Simulation summary

compound	symmetry	system	method	remark	result
Hf2TiMoN2	Amm2	-	PET-OMat-S (machine-learned potential)	-	G_VRH 90.51 GPa; Young's modulus E in the Hill approximation 237.8 GPa; νH 0.314; longitudinal acoustic velocity (polycrystalline average) 5.618 km/s; polycrystalline transverse sound velocity 2.927 km/s; Debye characteristic temperature from elastic data 406.0 K
Pb2SrTe3	P-3m1, No. 164	-	PET-OMAD-S (machine-learned potential)	-	G_VRH 20.86 GPa; Young's modulus E in the Hill approximation 52.88 GPa; elastic stiffness c11 64.40 GPa; elastic stiffness c12 18.28 GPa; elastic stiffness c13 30.81 GPa; elastic stiffness c33 52.81 GPa
Pt2Cd2SeTe3	I4/mmm	-	PET-MAD-S 1.6 (machine-learned potential)	-	G_VRH 21.63 GPa; Young's modulus E in the Hill approximation 59.29 GPa; elastic stiffness c11 147.6 GPa; elastic stiffness c12 40.29 GPa; elastic stiffness c13 37.51 GPa; elastic stiffness c33 161.6 GPa
ZnBr2	P-3m1	-	BEEF-vdW	-	G_VRH 6.14 GPa; Young's modulus E in the Hill approximation 16.57 GPa; elastic stiffness c11 46.34 GPa; elastic stiffness c12 29.24 GPa; elastic stiffness c13 5.66 GPa
Ba2HfBiO6	C2/m	-	SevenNet-l3i5 (machine-learned potential)	-	G_VRH 56.50 GPa; Young's modulus E in the Hill approximation 148.2 GPa; maximum phonon frequency at Γ (simulation cell) 696.0 cm^-1; νH 0.312; longitudinal acoustic velocity (polycrystalline average) 5.129 km/s; polycrystalline transverse sound velocity 2.682 km/s
PdNa2Br6	R-3, No. 148	-	LDA	-	G_VRH 10.00 GPa; Young's modulus E in the Hill approximation 26.89 GPa; elastic stiffness c11 43.27 GPa; elastic stiffness c12 21.22 GPa; elastic stiffness c13 23.82 GPa
PdCo4Ni2	R3m, No. 160	-	MACE-MPA-0 (machine-learned potential)	-	G_VRH 96.57 GPa; Young's modulus E in the Hill approximation 248.9 GPa; elastic stiffness c11 345.2 GPa; elastic stiffness c12 140.0 GPa; elastic stiffness c13 106.0 GPa; elastic stiffness c33 371.7 GPa
CuLaS3	R-3c, No. 167	-	MACE-MPA-0 (machine-learned potential)	-	G_VRH 12.59 GPa; Young's modulus E in the Hill approximation 36.08 GPa; elastic stiffness c11 114.6 GPa; elastic stiffness c12 94.24 GPa; elastic stiffness c13 70.12 GPa; elastic stiffness c33 119.6 GPa
Zn2Hg2CdSe5	R3m, No. 160	R3m configuration, 12% heteroatomic pairs	PET-MAD-S 1.6+D3(BJ) (machine-learned potential)	-	G_VRH 17.95 GPa; Young's modulus E in the Hill approximation 48.44 GPa; elastic stiffness c11 78.61 GPa; elastic stiffness c12 39.24 GPa; elastic stiffness c13 37.64 GPa; elastic stiffness c33 98.70 GPa
FeAu5	C2/m	-	PET-OMat-S (machine-learned potential)	-	G_VRH 18.97 GPa; Young's modulus E in the Hill approximation 54.33 GPa; νH 0.432; longitudinal acoustic velocity (polycrystalline average) 3.066 km/s; polycrystalline transverse sound velocity 1.063 km/s; Debye characteristic temperature from elastic data 139.5 K
SbI3	P-31m	-	rVV10	-	G_VRH 7.27 GPa; Young's modulus E in the Hill approximation 18.75 GPa; elastic stiffness c11 30.29 GPa; elastic stiffness c12 10.20 GPa; elastic stiffness c13 8.09 GPa
RuKO3	Pm-3m, No. 221	-	PET-OMat-S (machine-learned potential)	-	G_VRH 87.18 GPa; Young's modulus E in the Hill approximation 221.2 GPa; elastic stiffness c11 275.1 GPa; elastic stiffness c12 101.3 GPa; elastic stiffness c44 87.36 GPa; νH 0.269
Cd3SbI3	Pm, No. 6	-	r2SCAN	-	G_VRH 5.87 GPa; Young's modulus E in the Hill approximation 15.48 GPa; νH 0.317; longitudinal acoustic velocity (polycrystalline average) 2.142 km/s; polycrystalline transverse sound velocity 1.108 km/s
PdCo7Ge4	P-3m1	-	MACE-MPA-0 (machine-learned potential)	-	G_VRH 46.29 GPa; Young's modulus E in the Hill approximation 127.5 GPa; elastic stiffness c11 278.3 GPa; elastic stiffness c12 188.7 GPa; elastic stiffness c13 115.4 GPa; elastic stiffness c33 204.9 GPa
IrLiS2	P-3m1, No. 164	-	MACE-MPA-0+D3(BJ) (machine-learned potential)	-	G_VRH 42.53 GPa; Young's modulus E in the Hill approximation 106.2 GPa; elastic stiffness c11 207.6 GPa; elastic stiffness c12 81.11 GPa; elastic stiffness c13 41.64 GPa; elastic stiffness c33 53.56 GPa
Tl2IrSbO8	Cmmm, No. 65	-	MACE-MPA-0 (machine-learned potential)	-	G_VRH 41.17 GPa; Young's modulus E in the Hill approximation 110.1 GPa; νH 0.337; longitudinal acoustic velocity (polycrystalline average) 4.416 km/s; polycrystalline transverse sound velocity 2.189 km/s; Debye characteristic temperature from elastic data 305.7 K
Al2Mn5	R-3m, No. 166	-	SevenNet-0 (machine-learned potential)	-	G_VRH 53.80 GPa; Young's modulus E in the Hill approximation 140.7 GPa; elastic stiffness c11 194.2 GPa; elastic stiffness c12 81.58 GPa; elastic stiffness c13 75.00 GPa; elastic stiffness c33 247.3 GPa
Ga3Cu2Ti3	P-62m, No. 189	-	MACE-MPA-0 (machine-learned potential)	-	G_VRH 52.06 GPa; Young's modulus E in the Hill approximation 135.2 GPa; elastic stiffness c11 168.9 GPa; elastic stiffness c12 74.95 GPa; elastic stiffness c13 92.72 GPa; elastic stiffness c33 148.6 GPa
CrO2 (chromium(IV) oxide)	R3m, No. 160	-	r2SCAN+D3(BJ)	-	G_VRH 58.51 GPa; Young's modulus E in the Hill approximation 148.2 GPa; elastic stiffness c11 489.8 GPa; elastic stiffness c12 168.4 GPa; elastic stiffness c13 13.18 GPa; elastic stiffness c33 58.54 GPa
Ta4Cr2C3	P3m1	-	PET-OMat-S (machine-learned potential)	-	G_VRH 108.2 GPa; Young's modulus E in the Hill approximation 280.0 GPa; elastic stiffness c11 420.2 GPa; elastic stiffness c12 128.6 GPa; elastic stiffness c13 130.4 GPa; elastic stiffness c33 420.3 GPa
NbV2Si	Ama2	-	PET-MAD-S 1.6 (machine-learned potential)	-	G_VRH 80.55 GPa; Young's modulus E in the Hill approximation 209.2 GPa; νH 0.298; longitudinal acoustic velocity (polycrystalline average) 6.524 km/s; polycrystalline transverse sound velocity 3.497 km/s; Debye characteristic temperature from elastic data 481.9 K
VTlAgF6	F-43m, No. 216	-	PET-OMat-S (machine-learned potential)	-	G_VRH 8.00 GPa; Young's modulus E in the Hill approximation 22.32 GPa; elastic stiffness c11 48.81 GPa; elastic stiffness c12 29.01 GPa; elastic stiffness c44 6.93 GPa; νH 0.396
Fe2NbMg	Fm-3m, No. 225	-	PBEsol	doubtful: the cell is unstable against strain in DFT	G_VRH 87.53 GPa; Young's modulus E in the Hill approximation 225.1 GPa; elastic stiffness c11 283.6 GPa; elastic stiffness c12 120.7 GPa; elastic stiffness c44 91.83 GPa; νH 0.286
HgGaSbS	R3m	-	PBEsol	-	G_VRH 24.02 GPa; Young's modulus E in the Hill approximation 62.57 GPa; elastic stiffness c11 87.14 GPa; elastic stiffness c12 33.87 GPa; elastic stiffness c13 32.18 GPa; elastic stiffness c33 106.0 GPa